Ba3BAsO3 (P63/mmc) by r2SCAN+D3(BJ)-ATM (remark: doubtful: it includes the strain energy of another functional's geometry) -> E_form -2.57 eV/atom